DFT results

r2SCAN gives Bi$_{12}$ZrO$_{20}$ sillenite a shear modulus of 32 GPa and a Young's modulus of 82 GPa.